{"compound": "model Cu native oxide (Cu2O(100), [μ-OH] = 5.6 nm⁻²) vs. a-SiO2 ([OH] = 4.1 nm⁻²)", "system": "initial uptake of bis(2,4-dimethylpentadienyl)ruthenium with no inhibitor, gas-phase precursor at a pressure of 10 Pa", "method": "transition-state theory on rev-vdW-DF2//r2SCAN+rVV10 (no better than guessing on published processes)", "remark": "this method missed its lab check on sticking probabilities; first steps on ideal surfaces, not a film's selectivity; one patch of a glass that a learned potential made; the slab has a lower form; this approach missed its lab check on selectivity; uptake on SiO2 is rough; uptake on oxidised Cu may be too low", "log₁₀(r(oxidised Cu)/r(SiO2)), T = 150 °C": -0.7, "log₁₀(r(oxidised Cu)/r(SiO2)), T = 250 °C": -0.8, "log₁₀(r(oxidised Cu)/r(SiO2)), T = 350 °C": -0.6}